Simulation summary

According to detailed balance with unit sticking on rev-vdW-DF2, Al(C2H5)2I on the Al-terminated (001) surface of θ-phase CuAl2 (remark: this method missed its lab check on binding energies) has a log10 of the desorption rate constant in s⁻¹ (200 °C) of 1.3. At the detailed balance with unit sticking on rev-vdW-DF2 level, SiH3F on the Si-terminated ZrSi2(021) surface (axes c < a < b) (remark: this method missed its lab check on binding energies) shows a log10 of the desorption rate constant in s⁻¹ (200 °C) of 11.0, a log10 of the desorption rate constant in s⁻¹ (300 °C) of 11.7 and a log10 of the desorption rate constant in s⁻¹ (400 °C) of 12.2. According to detailed balance with unit sticking on rev-vdW-DF2, Rh(acac)(cod) adsorbed on Rh(211) (acac: acetylacetonate, cod: 1,5-cyclooctadiene) (remark: this method missed its lab check on binding energies) has a log10 of the desorption rate constant in s⁻¹ (200 °C) of -18.9, a log10 of the desorption rate constant in s⁻¹ (300 °C) of -12.2 and a log10 of the desorption rate constant in s⁻¹ (400 °C) of -7.6. At the detailed balance with unit sticking on rev-vdW-DF2 level, SiCl3N(CH3)2(ads) on Ti5Si3(0001) with Si/Ti termination (remark: this method missed its lab check on binding energies; the program warned about an electronic state; some starts fell apart, so it may be short-lived) shows a log10 of the desorption rate constant in s⁻¹ (200 °C) of 7.7, a log10 of the desorption rate constant in s⁻¹ (300 °C) of 9.6 and a log10 of the desorption rate constant in s⁻¹ (400 °C) of 10.9. According to detailed balance with unit sticking on optB88-vdW//rev-vdW-DF2, SiH2F2 on Si-terminated HfSi(210) (b < c < a setting) (remark: the same calculation in rev-vdW-DF2 missed its lab check on binding energies; some starts fell apart, so it may be short-lived) has a log10 of the desorption rate constant in s⁻¹ (200 °C) of 3.7, a log10 of the desorption rate constant in s⁻¹ (300 °C) of 6.0 and a log10 of the desorption rate constant in s⁻¹ (400 °C) of 7.5. At the detailed balance with unit sticking on rev-vdW-DF2 level, Ir(acac)3 on Ir(100) (acac: acetylacetonate) (remark: this method missed its lab check on binding energies) shows a log10 of the desorption rate constant in s⁻¹ (200 °C) of -10.8, a log10 of the desorption rate constant in s⁻¹ (300 °C) of -5.0 and a log10 of the desorption rate constant in s⁻¹ (400 °C) of -1.0. According to detailed balance with unit sticking on rev-vdW-DF2, Al(C2H5)2(acac) adsorbed on Al/Cu-terminated η2-CuAl(001) (axes b < c < a) (acac: acetylacetonate) (remark: this method missed its lab check on binding energies) has a log10 of the desorption rate constant in s⁻¹ (200 °C) of -3.3, a log10 of the desorption rate constant in s⁻¹ (300 °C) of 0.9 and a log10 of the desorption rate constant in s⁻¹ (400 °C) of 3.8. At the detailed balance with unit sticking on optB88-vdW//rev-vdW-DF2 level, CH3CH(CH3)NCHCHNC(CH2)CH3 on the Al-terminated (100) surface of NiAl (remark: the same calculation in rev-vdW-DF2 missed its lab check on binding energies) shows a log10 of the desorption rate constant in s⁻¹ (200 °C) of -33.5, a log10 of the desorption rate constant in s⁻¹ (300 °C) of -23.9 and a log10 of the desorption rate constant in s⁻¹ (400 °C) of -17.3. According to detailed balance with unit sticking on RPBE//rev-vdW-DF2, Al(N(CH3)2)2F* on RuAl(110) with mixed Al/Ru termination (remark: the same calculation in rev-vdW-DF2 missed its lab check on binding energies) has a log10 of the desorption rate constant in s⁻¹ (200 °C) of 7.8, a log10 of the desorption rate constant in s⁻¹ (300 °C) of 9.8 and a log10 of the desorption rate constant in s⁻¹ (400 °C) of 11.2. According to detailed balance with unit sticking on RPBE//rev-vdW-DF2, Mo(CO)6 adsorbed on Mo(111) (remark: the same calculation in rev-vdW-DF2 missed its lab check on binding energies) has a log10 of the desorption rate constant in s⁻¹ (200 °C) of 0.2. At the detailed balance with unit sticking on rev-vdW-DF2 level, Al(CH3CH(CH2)CH3)2(CH3O) adsorbed on Al-terminated D023-ZrAl3(110) (remark: this method missed its lab check on binding energies; some starts fell apart, so it may be short-lived) shows a log10 of the desorption rate constant in s⁻¹ (200 °C) of -3.3, a log10 of the desorption rate constant in s⁻¹ (300 °C) of 0.7 and a log10 of the desorption rate constant in s⁻¹ (400 °C) of 3.5. At the detailed balance with unit sticking on rev-vdW-DF2 level, the (CH3)3CNH2 adsorbate on Pt(111) (remark: this method missed its lab check on binding energies) shows a log10 of the desorption rate constant in s⁻¹ (200 °C) of 1.5, a log10 of the desorption rate constant in s⁻¹ (300 °C) of 4.2 and a log10 of the desorption rate constant in s⁻¹ (400 °C) of 6.1. According to detailed balance with unit sticking on optB88-vdW//rev-vdW-DF2, SiH3Br/MoSi2(110) (tetragonal phase, Mo/Si-terminated) (remark: the same calculation in rev-vdW-DF2 missed its lab check on binding energies) has a log10 of the desorption rate constant in s⁻¹ (200 °C) of -1.3, a log10 of the desorption rate constant in s⁻¹ (300 °C) of 1.8 and a log10 of the desorption rate constant in s⁻¹ (400 °C) of 3.9. According to detailed balance with unit sticking on RPBE//rev-vdW-DF2, Al(acac)I2 adsorbed on Al-terminated Ni2Al3(10-11) (acac: acetylacetonate) (remark: the same calculation in rev-vdW-DF2 missed its lab check on binding energies; some starts fell apart, so it may be short-lived) has a log10 of the desorption rate constant in s⁻¹ (200 °C) of 10.6, a log10 of the desorption rate constant in s⁻¹ (300 °C) of 12.2 and a log10 of the desorption rate constant in s⁻¹ (400 °C) of 13.3. At the detailed balance with unit sticking on r²SCAN+rVV10//rev-vdW-DF2 level, TaH3Cp2 adsorbed on N-terminated ε-TaN(10-11) (remark: the same calculation in rev-vdW-DF2 missed its lab check on binding energies; an adsorbate's ring lies on the surface, and has nearly left its metal) shows a log10 of the desorption rate constant in s⁻¹ (200 °C) of -23.1, a log10 of the desorption rate constant in s⁻¹ (300 °C) of -15.9 and a log10 of the desorption rate constant in s⁻¹ (400 °C) of -10.8. At the detailed balance with unit sticking on r²SCAN+rVV10//rev-vdW-DF2 level, the Al(CH3)Cl2 adsorbate on Co(0001) (remark: the same calculation in rev-vdW-DF2 missed its lab check on binding energies; a bond is so stretched that an adsorbate may be little more than its pieces; some starts fell apart, so it may be short-lived) shows a log10 of the desorption rate constant in s⁻¹ (200 °C) of -4.3, a log10 of the desorption rate constant in s⁻¹ (300 °C) of -0.7 and a log10 of the desorption rate constant in s⁻¹ (400 °C) of 1.8. According to detailed balance with unit sticking on rev-vdW-DF2, Al(C2H5)2Cl on the Al-terminated (110) surface of Al3Ta (remark: this method missed its lab check on binding energies; some starts fell apart, so it may be short-lived) has a log10 of the desorption rate constant in s⁻¹ (200 °C) of 0.6. At the detailed balance with unit sticking on rev-vdW-DF2 level, MoBr4 adsorbed on Si-terminated Mo5Si3(110) (remark: this method missed its lab check on binding energies; some starts fell apart, so it may be short-lived) shows a log10 of the desorption rate constant in s⁻¹ (200 °C) of -14.7, a log10 of the desorption rate constant in s⁻¹ (300 °C) of -9.0 and a log10 of the desorption rate constant in s⁻¹ (400 °C) of -5.1. At the detailed balance with unit sticking on rev-vdW-DF2 level, W((CH3)3CN)2(N(CH3)2)2 adsorbed on Si-terminated tetragonal WSi2(112) (remark: this method missed its lab check on binding energies) shows a log10 of the desorption rate constant in s⁻¹ (200 °C) of -8.7, a log10 of the desorption rate constant in s⁻¹ (300 °C) of -3.2 and a log10 of the desorption rate constant in s⁻¹ (400 °C) of 0.7. At the detailed balance with unit sticking on optB88-vdW//rev-vdW-DF2 level, SiF4 adsorbed on the TiSi2 (131) facet terminated by silicon and titanium (C54 structure, a axis shortest, c axis longest) (remark: the same calculation in rev-vdW-DF2 missed its lab check on binding energies) shows a log10 of the desorption rate constant in s⁻¹ (200 °C) of 9.5, a log10 of the desorption rate constant in s⁻¹ (300 °C) of 10.4 and a log10 of the desorption rate constant in s⁻¹ (400 °C) of 11.0. According to detailed balance with unit sticking on optB88-vdW//rev-vdW-DF2, CH3CH2NH2(ads) on CoSi2(110) with Co/Si termination (remark: the same calculation in rev-vdW-DF2 missed its lab check on binding energies) has a log10 of the desorption rate constant in s⁻¹ (200 °C) of 4.2, a log10 of the desorption rate constant in s⁻¹ (300 °C) of 6.4 and a log10 of the desorption rate constant in s⁻¹ (400 °C) of 7.9. At the detailed balance with unit sticking on RPBE//rev-vdW-DF2 level, CO(ads) on HfN(100) with Hf/N termination (remark: the same calculation in rev-vdW-DF2 missed its lab check on binding energies) shows a log10 of the desorption rate constant in s⁻¹ (200 °C) of 7.0, a log10 of the desorption rate constant in s⁻¹ (300 °C) of 8.4 and a log10 of the desorption rate constant in s⁻¹ (400 °C) of 9.4.